Calculated properties

Re–Os pair (neutral atoms, isolated), lowest-energy spin-unrestricted solution found; scalar-relativistic r2SCAN; expectation value of S² (0.45 Å apart): 3.76; expectation value of S² (0.5 Å apart): 0.76; expectation value of S² (0.6 Å apart): 0.75; expectation value of S² (0.7 Å apart): 3.76; expectation value of S² (0.8 Å apart): 3.76; expectation value of S² (0.9 Å apart): 3.76